Calculated properties

PBEsol predicts that neutral V_Hf (site 4 of 4) in a sheet of ordered Hf₃TaTe₀.₅S₀.₅Se₇ (24-atom supercell, elemental reference states) (remark: doubtful: it includes the strain energy of another functional's geometry) has a defect formation energy of 5.39 eV.

optB88-vdW gives neutral V_N (next to 3 Hf and 3 Ti) in trigonal HfZrTiN₃ (space group No. 156) (24-atom supercell, elemental reference states) (remark: doubtful: it includes the strain energy of another functional's geometry) a defect formation energy of 3.61 eV.

PW91 predicts that neutral V_Al in hexagonal TiAl (space group No. 187) (supercell of 36 atoms, under titanium-rich conditions) (remark: doubtful: it includes the strain energy of another functional's geometry) has a defect formation energy of 1.76 eV.

MACE-MPA-0+D3(BJ) (machine-learned potential) predicts that neutral V_Ga in monoclinic GaNbS₂Se₂ (space group No. 6) (24-atom supercell, elemental reference states) has a defect formation energy of 2.28 eV.

PBEsol gives neutral Cᵢ in orthorhombic Ti₃MoAl₈ (space group No. 44) (24-atom supercell, elemental reference states) a defect formation energy of 0.07 eV.

PET-OMat-S+D3(BJ) (machine-learned potential) predicts that a neutral Ti-on-Sn antisite in TiSnS3Se (space group P3m1) (under +1.6% of biaxial strain in the (0001) plane, 24-atom cell, from the pure elements) has a defect formation energy of -2.06 eV.

PET-OMat-S (machine-learned potential) gives neutral V_Br in rocksalt AgBr (supercell of 32 atoms, under silver-rich conditions) a defect formation energy of 1.37 eV.

PET-OMAD-S (machine-learned potential) predicts that neutral V_Ta (site 2 of 4) in monoclinic Ta₅NbN₆ (space group No. 8) (24-atom supercell, elemental reference states) has a defect formation energy of 4.18 eV.

r2SCAN predicts that a neutral Li interstitial in Ti2Si3C5 (space group P3m1) (30-atom cell, from the pure elements) (remark: doubtful: the cells may differ in a second way, such as a distortion that only some of them made, so their differences needn't come from the stated change) has a defect formation energy of 1.19 eV.

optB88-vdW predicts that neutral V_Br (site 2 of 6) in trigonal PbBr₂ (space group No. 156) (supercell of 36 atoms, under bromine-rich conditions) (remark: doubtful: it includes the strain energy of another functional's geometry) has a defect formation energy of 3.08 eV.

WC gives neutral V_O (next to 1 Pb and 2 Ti) in orthorhombic PbTi₃O₈ (space group No. 65) (24-atom supercell, elemental reference states) a defect formation energy of 1.27 eV.

PET-OMat-S (machine-learned potential) gives a neutral Ga vacancy in Sc2InGaN4 (space group Cmmm) (32-atom cell, from the pure elements) a defect formation energy of 4.31 eV.